According to r2SCAN on HSE06 geometries, a nitrogen interstitial defect neighboring a nitrogen interstitial defect (N_i–N_i) in 4H-SiC (4H polytype, charge -1, spin 1/2, about C1 symmetry, nucleus: Si with 4 C at 1.85 to 1.90 Å, 2.52 Å from the atom with the most spin) (remark: this charge is never the stable one) has a N↑ − N↓ in the atom's Voronoi cell of 0.058 electrons. According to optB86b-vdW on r2SCAN geometries, interstitial silicon diffusion in TiAlN2 (titanium aluminum nitride) in I4_1/amd (alloy with ordered site occupancies) (remark: not checked against measurements; a lower, disordered structure isn't counted) has an Em along [100] of 1.28 eV, a migration energy for three-dimensional diffusion of 1.30 eV and a solution energy at the highest saddle point, relative to bulk Si of 10.19 eV. According to r2SCAN+SOC, D88 Zr5Si3 (r2SCAN lattice parameters and atomic positions) has a Sharvin conductance per unit area through the (0001) plane of 0.337 ×10¹⁵ S/m², a Sharvin conductance per unit area through the (10-10) plane of 0.233 ×10¹⁵ S/m², a Sharvin conductance per unit area through the (11-20) plane of 0.234 ×10¹⁵ S/m² and a Sharvin conductance per unit area through the (10-11) plane of 0.319 ×10¹⁵ S/m². According to rev-vdW-DF2, the reaction Ru(EtCp)(dmpd)(g) + 14 O2(g) → Ru(s) + 14 CO2(g) + 10 H2(g) (dmpd: 2,4-dimethylpentadienyl) (remark: this method missed its lab check, putting depositions too far uphill) has a ΔE_elec of reaction of -54.27 eV, a ΔG_rxn (200 °C, each gas at 1 bar) of -60.60 eV, a ΔG_rxn (300 °C, each gas at 1 bar) of -61.62 eV and a ΔG_rxn (400 °C, each gas at 1 bar) of -62.68 eV. According to optB88-vdW//rev-vdW-DF2, the reaction CHCHNH2* → CHCHNH* + H* on Al/Ni-terminated NiAl(110) (remark: not checked against measurements) has a ΔE_rxn (species adsorbed separately) of -0.32 eV. According to HSE06, O-vacancy defect near the interface of an amorphous Al2O3 film on amorphous In3GaZn2O8 (1.4 Å into the amorphous Al2O3 from interface 2, total charge 0, reaction: the O vacancy + H2 → 2 H on its cations) (remark: one path at one site in one model; the reactants have a lower arrangement; not checked against measurements) has an EIS − E(site⁰) − E(H2, gas) of 0.81 eV. According to r2SCAN-D4/SMD//B3LYP-D4, F⁻-induced Mo–O bond scission in the MoO3 model cluster MoO2(OH)-OMoO2OH in water (3 additional explicit H₂O, etchant at 1 mol L⁻¹, path starting with binding of the new group at the metal center) (remark: this method missed its lab check; the change with temperature is unreliable; the vibrations don't confirm a saddle; the metal has fewer neighbors than in many solids, so may react far more easily than its film; the metal may hold too few waters; ωB97M-V's barriers on metals are below measured ones; forms with a further bridge, which can be much lower, were left out) has a per-bond log10 TST rate (rate in s⁻¹) for 1 M etchant at T = 80 °C of 9.7. According to r2SCAN+rVV10, one W atom on free-standing monolayer 1H-MoS2 with one S vacancy in the upper face, at 6% biaxial tension (at the transition state for passing through) has a distortion energy of the sheet of 2.26 eV. At the RPBE on rescaled rev-vdW-DF2 geometries level, substitutional H on one Si site 6.1 Å below the Si-terminated CoSi2(111) surface (H sits at the side of the vacancy, whose formation is included) (remark: the same calculation in rev-vdW-DF2 missed its lab check on pure metals; the thin clean slab is slightly more stable with its upper planes slid) shows a substitution energy (H taken from gaseous ½ H2, Si returned to solid Si) of 2.10 eV. At the ωB97M-V/SMD//B3LYP-D4 level, the breaking of the Ge-H bond by aqueous HF2⁻ in germanium modeled as the cluster GeH(GeH3)2-H (direct mechanism with no adduct intermediate, 4 additional explicit waters, etchant concentration 1 mol/L) (remark: this method missed its lab check) shows an electronic energy of the pre-reaction complex with respect to the separated reactants of -25.0 kJ mol⁻¹, an electronic energy of the transition state relative to the separated reactants (Ge-F forms, Ge-H breaks and H transfer) of 86.6 kJ/mol and a product complex (PC) electronic energy relative to infinitely separated reactants of -13.8 kJ mol⁻¹. According to r2SCAN+rVV10, Pca2₁ ZrO2 with 18.8% Fe on cation sites, compensated by vacancies on 4.69% of O sites (stress-free, one Zr26Fe6O61 SQS, homogeneous ferroelectric reversal, oxygen shifting across the cation planes via the Pbcm phase) has a mean anion–cation relative displacement of 0.787 angstrom and a path-averaged dynamical charge of the anion of -2.03 e. At the r2SCAN+rVV10 level, an inhibitor layer of CF3COOH (bound by CF3COOH + OH* → C2O2F3* + H2O) on amorphous SiO2 with 4.1 OH/nm² (grafting density 0.7 molecules/nm², 1.45 nm² simulation cell) (remark: one patch of a glass that a learned potential made; the slab has a lower form) shows a fractional coverage based on van der Waals radii of 0.17, a diameter of the widest gap between adsorbed molecules of 10.9 angstrom and a mean vertical distance from the surface to the molecules' topmost atoms of 2.2 angstrom. According to ωB97M-V//ωB97X-D3(BJ), the gas-phase dissociation RhCp(SMe2) → RhCp + Me2S (remark: not checked against measurements; a ground state's spin is unsure) has a bond strength (BDE, 0 K) of 1.21 eV. At the HSE06 on r2SCAN geometries level, an O atom (neighbours Ga at 1.87 Å (which has 5 O), Zn at 1.91 Å (4 O), In at 2.05 Å (5 O); 2.52 Å from the defect) at interstitial H (charge 0; as H on metal; nearest metals Zn at 1.8 Å, Ga at 2.7 Å, Zn at 2.8 Å, Ga at 3.1 Å and Ga at 3.2 Å) in amorphous InGaZnO4 (cooled at 3 K/ps) (remark: a learned potential made the glass; this form is never the stable one in HSE06) shows a ¹⁷O isotropic hyperfine coupling constant of -26.8 MHz, a ¹⁷O hyperfine tensor eigenvalue closest to zero of -16.9 MHz, a principal ¹⁷O hyperfine coupling constant of intermediate magnitude of -17.4 MHz and a largest-magnitude ¹⁷O A-tensor principal component of -46.2 MHz. According to PBEsol + Boltzmann transport, fluorite-type PtGa2 (remark: the same calculation in r2SCAN missed its lab check) has a phonon-limited electrical resistivity at 295 K of 10.9 μΩ-cm, a phonon-limited electrical resistivity at 373 K of 13.9 μΩ-cm and a phonon-limited electrical resistivity at 673 K of 25.5 μΩ-cm. According to PBEsol, the band of the Ge-H stretch of GeH bonded to Ge and two Si (one mode per cell) at the reacting site before the step Si-H* + MoO2Cl2 → Si-MoO2Cl* + HCl on Si0.5Ge0.5(100)-(2×1), with one H on each dimer atom (1.2 nm² cell) (remark: one random arrangement of the alloy) has a d_avg of the bonds involved in the stretching mode of 1.548 angstrom. At the r2SCAN level, an O atom (bonded to 1 In, 2 Ga and 1 Zn at 1.94 to 2.28 Å) in amorphous mixed oxide of indium, gallium and zinc in the atomic proportions 1:3:2 (non-defective cell, melt-quench realization 4) (remark: such values missed their lab check; a learned potential made the glass) shows a ¹⁷O quadrupolar coupling constant C_Q of -2.24 MHz and an asymmetry ηQ of the quadrupole coupling tensor of 0.80. At the r2SCAN+rVV10 on r2SCAN geometries level, an extra Ga atom in organosilicate glass (SiCOH) with two methyl groups to three Si (mean over cells' lowest sites) (remark: not checked against measurements; the glass is a bond-switching model) shows an E(+/0) - E_VBM of 4.35 eV. According to r2SCAN+rVV10, the reaction N-H* + SiH(NMe2)3 → N-SiH(NMe2)2* + HNMe2 (SiH(NMe2)3 = tris(dimethylamino)silane) on amorphous Si3N4 with 4.3 NH2 and 4.3 NH per 100 Å² of surface (in-plane cell area 1.16 nm²) (remark: not checked against measurements; its edge-sharing tetrahedra may be unusually reactive; one patch of a glass that a learned potential made; the slab has a lower form) has an E(adsorbed products) − E(separated reactants) of -0.86 eV, a reaction energy from the separated reactants to the separated products of -0.70 eV and an energy of desorption of the volatile product of 0.17 eV. At the r2SCAN on r2SCAN+rVV10 geometries level, intact adsorbed SiMe2(NMe2)2 on bare α-Al2O3(0001) (coverage 0.73 per nm²) (remark: at best metastable, as a reacted form is lower) shows a vacuum-level shift upon adsorption (vs. the adsorbate-free surface) of -1.09 eV. According to r2SCAN+rVV10//rev-vdW-DF2, CH3CH2CH adsorbed on Rh(111) (remark: the same calculation in rev-vdW-DF2 missed its lab check; some starts fell apart, so it may be short-lived; the slab's lower magnetic state isn't used) has an E_f (vs. CH4(g), H2(g)) of 1.69 eV. At the RPBE level, Al impurity at the Σ5 (210)[001] symmetric tilt grain boundary in face-centered cubic Cu (Γ = 1/0.86 atoms/nm²) (remark: only its sign in r2SCAN was checked against measurements) shows a solute-induced change in the work of separation per solute atom in the Rice-Wang model, lowest-energy site on either fracture surface (negative = embrittling) of 0.11 eV. At the PBEsol (partly with r2SCAN force constants) + T-matrix and Boltzmann transport level, substitutional zinc (Zn_Si) in Si (charge q = 0, 2S = 2, n_def = 1×10²⁰ cm⁻³) (remark: the same calculation in r2SCAN missed its lab check; leaves out scattering by the defect's spin or reorientation; rough, as its electronic state depends on the k-points) shows a lattice thermal conductivity κL at 300 K for a boundary mean free path of 20 nm of 10.8 W/(m K), a lattice thermal conductivity κL at 300 K for a boundary mean free path of 100 nm of 19.0 W/(m K) and a lattice thermal conductivity κL at 300 K for a boundary mean free path of 1000 nm of 29.9 W/(m K). At the r2SCAN level, a helium interstitial defect (He_i) in W in Im-3m (at 1 bar He, assuming no compound formation) (remark: not checked against measurements) shows a log₁₀ ceq (dissolved He atoms per host atom, T = 100 °C) of -93.4, a log₁₀ ceq (dissolved He atoms per host atom, T = 400 °C) of -54.2 and a log₁₀ ceq (dissolved He atoms per host atom, T = 800 °C) of -36.0. According to rev-vdW-DF2//r2SCAN+rVV10, Hf(MeCp)2Me(OMe) adsorbed on hydroxylated monoclinic HfO2(-111), with 2.3 terminal OH and 2.3 bridging OH per nm² (not dissociated, surface concentration 0.76E14 cm-2) (remark: not checked against measurements) has an E_ads (negative for stable adsorption) of -1.09 eV. According to LDA, a parallel bilayer of WSi2N4 on MoSi2N4 in AbBcBbA CaAbAaC stacking (stacking notation starts at the bottom, capitals mark anions, common in-plane lattice imposed on the layers) (remark: not checked against measurements) has an energy relative to AbBcBbA BcCaCcB stacking of -0.06 meV per unit cell, a vdW gap d_vdW (atomic plane to atomic plane) of 2.999 angstrom, a potential step ΔV (upper minus lower vacuum) of -137.1 mV, an interlayer C-mode frequency (rigid-layer approximation) of 15.5 cm^-1 and a rigid-layer LBM frequency of 25.7 cm^-1. According to B3LYP-D4/C-PCM, Si–O bond cleavage in SiF3-OSi(OH)3 (SiO2 cluster model) by OH⁻ and N(CH3)4⁺ in aqueous solution (3 extra explicit H2O, [preassociated etchant] = 1 M, associative mechanism) (remark: this method missed its lab check) has a free energy difference at 25 °C between the two points that fix the ωB97M-V barrier (upper minus lower) of 73.6 kJ mol⁻¹. According to ωB97M-V//ωB97X-D3(BJ), H-atom loss on electron ionization of gaseous SbHBr2 (products: SbBr2⁺ + H + 2 e⁻) (remark: not checked against measurements) has a thermochemical threshold Eth(0 K) of 10.69 eV. At the a mean-field microkinetic model on rev-vdW-DF2 (worse than guessing on published processes) level, thermal ALD of TiAl on Al-terminated γ-TiAl(110) from Ti(N(CH3)2)4, then Al(CH3)3 (doses: 10 Pa for 2 s then 100 Pa for 10 s, with 5 s purges) (remark: this model missed its lab check; the model has no sink for the precursor's carbon, so any that stays limits growth; saturation is unsure, as dense layers rebuild the surface; no growth of TiAl, with solid TiC favoured; that may be false, as this functional puts deposition too far uphill) shows a net Al growth per cycle at 100 °C of 0.00 atoms/nm² and a net Ti growth per cycle at 100 °C of 0.00 atoms/nm². According to r2SCAN+rVV10, one Ta atom on substrate-free monolayer 1H-WS2 with a W-centred vacancy complex that includes all six S neighbours, three from each face (remark: this method missed its lab check; includes a lasting relaxation of the sheet; the empty opening is metastable) has a binding energy at the global-minimum site with respect to the free atom, positive if bound of 9.93 eV, a transition-state energy relative to the isolated atom, for passage through the sheet of -9.49 eV, an energy of the Ta atom at its global minimum site, bulk Ta as reference of -1.62 eV, a saddle-point energy for Ta permeation through the sheet, relative to bulk Ta of -1.18 eV, an energy at the most stable site relative to an adatom on the pristine sheet of -7.58 eV and a transition-state energy for passing through the sheet, relative to an adatom on the pristine sheet of -7.14 eV. At the r2SCAN with HSE06 band edges level, molybdenum on the aluminum site (Mo_Al) in MgAl2O4 spinel (remark: less sure for a partly filled d or f shell; an unsure finite-size correction; the host's gap may be too narrow) shows an E(3+/2+) - E_VBM of 1.28 eV and an E_CBM - E(3+/2+) of 5.90 eV. At the r2SCAN+rVV10 on r2SCAN geometries level, an additional scandium atom in the amorphous Si3N4 matrix (charge q = +1, average of all cells) (remark: not checked against measurements; a learned potential made the glass; the guest binds to a flaw of the glass in some cells; a lower path may be missing) shows an energy barrier to migrate 10 Å from the most stable site of 4.70 eV.